{"formula": "Li3PdPt2", "sg": "P-3m1", "xc": "DFT (r2SCAN)", "formation energy per atom [eV/atom]": -0.6}
{"formula": "CSiTh2", "sg": "R-3m, rhombohedral", "xc": "DFT (r2SCAN)", "D_calc [g/cm3]": 9.03, "cohesive energy [eV/atom]": 6.50, "electronic DOS g(EF) [per eV per atom]": 0.334}
{"formula": "RbZnF3 (rubidium zinc fluoride)", "sg": "P6_3/mmc, hexagonal", "xc": "hybrid DFT (HSE06)", "calculated minimum direct band gap [eV]": 7.08}
{"formula": "LaAu3In4", "sg": "P4/nmm", "xc": "DFT (r2SCAN)", "formation energy per atom [eV/atom]": -0.5}
{"formula": "AgCuS4Sb2", "sg": "Pmn2_1, orthorhombic", "xc": "r2SCAN+rVV10", "D_calc [g/cm3]": 5.15, "cohesive energy [eV/atom]": 3.43}
{"formula": "Ti-Cu-Ga compound TiCuGa", "sg": "P6_3/mmc, hexagonal", "xc": "DFT (r2SCAN)", "D_calc [g/cm3]": 6.98, "formation energy with respect to competing phases [meV/atom]": -28, "cohesive energy [eV/atom]": 4.18, "electronic DOS g(EF) [per eV per atom]": 0.60}
{"formula": "YSn2", "sg": "Cmmm", "xc": "isotropic Eliashberg theory in PBEsol", "superconducting Tc within the isotropic approximation to Eliashberg theory [K]": 0.3}
{"formula": "RbAgSe", "sg": "Pnma", "xc": "DFT (r2SCAN)", "high-frequency relative permittivity": 3.64}